the F⁻-mediated aqueous-phase reaction of H2O with the silicon cluster model SiH(SiH3)2-SiH3 that breaks the Si–Si bond (associative attack at 1 molar etchant, with 3 more water molecules included explicitly) was studied in LC-ωPBE-D3(BJ)/SMD//B3LYP-D4 (remark: this method missed its lab check), where its G(reactant complex) − G(separated reactants) at 25 °C equals 30.1 kJ mol⁻¹, its Gibbs energy change at 25 °C on going from the separated reactants to transition state 1 (Si-O formation accompanied by 2 H transfers) equals 115.2 kJ mol⁻¹, its Gibbs energy change from the separated reactants to the first intermediate (adduct) at 25 °C equals 107.7 kJ mol⁻¹, its ΔG‡ of TS2 (Si–Si scission, 25 °C) measured from the separated reactants equals 139.2 kJ mol⁻¹, its relative Gibbs energy ΔG of INT2 (bond cleaved, incoming group bound to the central atom, 25 °C, separated reactants as zero) equals 127.1 kJ mol⁻¹ and its G_rel of the 3rd TS (3 H transfers, T = 25 °C, separated reactants as reference) equals 124.7 kJ mol⁻¹.